Computed values

Formula & Space group & Case & Method & Result \\
\hline
Mo₄N₃ & Imm2 & O_N defect (site 2 of 2), 16.7% O-doped & r²SCAN+D3(BJ) & D(E) averaged from about 0.4 eV below to about 0.4 eV above EF 0.408 states/eV per atom \\
Nb3B2 & P4/mbm & - & LDA & D(E) averaged from about 0.4 eV below to about 0.4 eV above EF 0.320 states/eV per atom \\
MAX-phase Zr₂InN & - & Sn_In defect, sublattice concentration 1/8 & r²SCAN+SOC & D(E) averaged from about 0.4 eV below to about 0.4 eV above EF 0.389 states/eV per atom \\
Mo₃B₂ & P4/mbm & Y_Mo defect (12-fold site), 4.17% Y-doped & PBEsol & D(E) averaged from about 0.4 eV below to about 0.4 eV above EF 0.519 states/eV per atom \\
Pd₄Ni₂Si₅Ge₃ & Cm & - & r²SCAN & D(E) averaged from about 0.4 eV below to about 0.4 eV above EF 0.315 states/eV per atom \\
CuInGa₄O₈ & F4̄3m & neutral Vac_Ga defect, supercell of 28 atoms & HSE06 & D(E) averaged from about 0.4 eV below to about 0.4 eV above EF 0.007 states/eV per atom; net spin magnetic moment per cell 3 μ_B; max. atomic spin moment ms 0.880 μ_B \\
Hf₂FeN₂ & I4/mmm & - & r²SCAN & D(E) averaged from about 0.4 eV below to about 0.4 eV above EF 0.436 states/eV per atom; spin polarization near the Fermi level -36.91 %; max. atomic spin moment ms 1.885 μ_B \\
Cu₂RhSe₄ & P2/m & neutral Nᵢ defect, supercell of 28 atoms & BEEF-vdW & D(E) averaged from about 0.4 eV below to about 0.4 eV above EF 0.380 states/eV per atom \\
Si₃C & P3̄m1 & neutral Vac_Si defect (next to 4 Si), supercell of 32 atoms & LAK & D(E) averaged from about 0.4 eV below to about 0.4 eV above EF 0.159 states/eV per atom \\
TiNbMo14 & Cmmm & neutral Nb-on-Mo antisite (site 3 of 6), 32-atom cell & PBEsol & D(E) averaged from about 0.4 eV below to about 0.4 eV above EF 0.561 states/eV per atom \\
TaWS2Se2 & P3m1 & - & MS-B86bl & D(E) averaged from about 0.4 eV below to about 0.4 eV above EF 0.355 states/eV per atom \\
Sc2Pd3Al & P-3m1 & - & r²SCAN-L & D(E) averaged from about 0.4 eV below to about 0.4 eV above EF 0.574 states/eV per atom \\